r²SCAN gives an In atom (with a share of the trapped electrons; neighbours O at 2.17, 2.19, 2.26, 2.37 and 2.55 Å; nearest metal Ga at 2.79 Å; 3.07 Å from the defect) at interstitial H (charge -1; as a hydroxyl; nearest metals Ga at 2.6 Å, Zn at 2.6 Å, Zn at 2.8 Å, In at 2.9 Å and In at 3.1 Å) in amorphous InGaZnO₄ (a-InGaZnO₄) (remark: not checked against measurements; a learned potential made the glass; metals trap two of the electrons, and in HSE06 such forms are almost never as stable as charge +1; without the cell's charged background, about 0.2 eV higher per unit of positive charge; with the core hole its sign may differ) an initial-state In 1s core-level shift (CLS) from the mean In binding energy in the defect-free film of 0.37 eV and an In 1s BE shift (initial state only, same atom, defective minus pristine) of 0.06 eV.